Crystal & Space group & Case & Theory & Remark & Result \\
\hline
MgPb3S3Se(010) & #8 & thickness t = 8.2 Å & DFT (r2SCAN) & - & E_vac − E_CBM 3.14 eV \\
MgSc2Zn(110) & #123 & thickness t = 9.4 Å & hybrid DFT (HSE06) & - & DOS within ~0.2 eV of E_F 0.886 states/eV per atom \\
BaSrZnAs2 & #36 & V_As[0] (8-fold site), 30-atom supercell & r2SCAN+D4 & - & calculated largest eigenvalue gap in the neighborhood of the Fermi level 0.371 eV; calculated E_LUMO − E_HOMO 0.182 eV \\
Ti2NbAl9 & #12 & Ga_Al (site 2 of 5), site fraction 1/27 & DFT (r2SCAN) & - & DOS within ~0.4 eV of E_F 0.329 states/eV per atom \\
CsPdBr3(110) & #15 & thickness t = 19.0 Å & DFT (r2SCAN) & - & calculated electronic band gap 1.18 eV \\
Mg2NiGa3(010) & #63 & thickness t = 12.7 Å & hybrid DFT (HSE06) & - & calculated electronic band gap 0.00 eV \\
BaCaCuAl & #160 & Ca_Ba[0], 28-atom supercell & hybrid DFT (HSE06) & - & DOS within ~0.4 eV of E_F 0.717 states/eV per atom \\
TaW4Mo4 & - & (100) surface slab, ≈10-Å-thick layer with the outermost Mo substituted by Cr, indices in the ordered crystal's lattice basis & hybrid DFT (HSE06) & doubtful: the result may owe much to the strain of another method's geometry & net magnetization 0.78 μ_B/atom \\